Computed values

formula & method & remark & dissociation energy D_0 [eV] \\
\hline
gas-phase fragmentation of the SnCl2(OH)⁻ anion to Cl⁻ and neutral SnCl(OH) & ωB97M-V//ωB97X-D3(BJ) & not checked against measurements & 2.01 \\